Simulation summary

When the elementary step *N₂H₄ → 2 *NH₂ on Rh(111) in the presence of 7.9 preadsorbed NH species per nm² (1.01 nm² cell) is calculated with rev-vdW-DF2 (remark: this method missed its lab check on clean surfaces' barriers; the barrier may be too high, as the path starts above the reactants' lowest state; the layer rearranges into a higher form than its reference, and a lower one may exist), the transition-state energy relative to that on the clean surface, both referenced to the gas phase is 1.42 eV.
We ran HSE on a vacancy of Se in free-standing monolayer GaSe (remark: a charge is only barely stable; such values missed their lab check) and found that its double donor level (2+/+) above E_v is 0.09 eV, its double donor level (2+/+) below E_c is 2.76 eV and its charge-state transition energy E(+2/+1) on the absolute vacuum scale is -6.22 eV.
We ran PBE0-D3(BJ)//ωB97X-D3(BJ) on gaseous MnI(CO)3⁻ (doublet, anion of: tricarbonyliodomanganese) and found that its electronic energy of the quartet relative to the doublet is 0.26 eV.
We ran PW6B95-D3(BJ)//ωB97X-D3(BJ) on the gas-phase reaction HF + cyclo[OSiH2OSiH2OSiH2OSiH2] → HOSiH2OSiH2OSiH2OSiH2F (second reactant: a molecular model of a siloxane ring of four Si; surface modeled: silica) (remark: not checked against measurements) and found that its Δ‡H at 298 K (singlet PES, referenced to separated reactants) is 63.9 kJ/mol.
We ran GGA-PBEsol on off-center C on Mo's site in Mo5Si3 (space group I4/mcm) (the 4b Mo site) (remark: not checked against measurements) and found that its defect formation energy relative to the lowest-energy C site at the Mo-rich limit where a native defect becomes spontaneous is 1.88 eV, its defect formation energy relative to the lowest-energy C site at the Si-rich limit where a native defect becomes spontaneous is 0.06 eV and its E_f − E_f,min for C sites at mid-range chemical potentials is 0.57 eV.
When the reaction HfCp(NMe2)3 → C11H22HfN3* + H* (by C-H scission; HfCp(NMe2)3 = (cyclopentadienyl)tris(dimethylamido)hafnium) at a full inhibitor layer of hexafluoroacetylacetone (enol) (bound by Hhfac → C5HO2F6* + ½ H2; 2.7 per nm²), less one molecule per cell, on clean (111) surface of copper (1.48 nm² cell) is calculated with r2SCAN+rVV10 (remark: an unconfirmed saddle; the inhibitors move aside, over an unknown barrier), the reacting C···H separation at the transition state is 1.70 Å, the reacting H···Cu separation at the transition state is 1.81 Å and the reacting C···Cu separation at the transition state is 2.82 Å.
We ran LAK on Ir₃La (space group R3̄m) (r2SCAN structure) and found that its G/A (ballistic) across (0001) is 0.417 ×10¹⁵ S/m², its G/A (ballistic) across (101̄0) is 0.423 ×10¹⁵ S/m², its G/A (ballistic) across (112̄0) is 0.421 ×10¹⁵ S/m² and its G/A (ballistic) across (101̄1) is 0.425 ×10¹⁵ S/m².
We ran r²SCAN on a Zn atom (bonded to 4 O; to 5 O without the defect; 2.69 Å from the defect) at interstitial H (charge -1; as a hydroxyl; nearest metals Zn at 2.2 Å, Zn at 2.3 Å, In at 2.5 Å, In at 2.6 Å and In at 2.6 Å) in amorphous oxide of In and Zn in the atomic ratio 1:3 (remark: such values missed their lab check; a learned potential made the glass; it may ionize in a larger cell; metals trap two of the electrons, and in HSE06 such forms are almost never as stable as charge +1; includes a lasting rearrangement of the glass) and found that its ⁶⁷Zn C_Q is -10.0 MHz and its EFG tensor asymmetry is 0.81.